DFT results

When the reaction (O)2Al(OiPr)* + H2O → (O)2Al(OH)* + iPrOH (co-reactant's ligand exchange; following O-H* + AlMe2(OiPr) → O-AlMe(OiPr)* + CH4 and then O-H* + O-AlMe(OiPr)* → (O)2Al(OiPr)* + CH4; the grafted Al is bonded to two O, one OH and one Si of the surface) on amorphous SiO2 with 4.1 OH per nm² (1.45 nm² cell) is calculated with r²SCAN+rVV10 (remark: this method missed its lab check on barriers; one patch of a glass that a learned potential made), the activation barrier (from the adsorbed state) is 0.37 eV, the transition-state energy (relative to the separated reactants) is -0.91 eV, the reverse barrier (from the adsorbed products) is 0.65 eV and the overall barrier (largest rise from any state to a later one, desorption included) is 1.87 eV.